PBEsol gives the C₂MoSi(11-20) surface (P3m1) (4.6 Å thick film) a DOS near E_F (about ±0.2 eV) of 0.486 states/eV per atom.
HSE06 predicts that a neutral In vacancy (next to 1 As and 3 P) in In2PAs (R3m) (28-atom cell) (remark: doubtful) has a net μ_spin per cell of 3 Bohr magnetons.
GFN1-xTB (tight binding) gives P replacing S (site 5 of 7) in S₇SeTaW₃ (P3m1) (with 4.76% phosphorus) a DOS near E_F (about ±0.4 eV) of 0.301 states/eV per atom.
LDA predicts that a sheet of Hf2ZrSe3Te3 (Cm) (1 layer) has a DOS near E_F (about ±0.2 eV) of 0.204 states/eV per atom.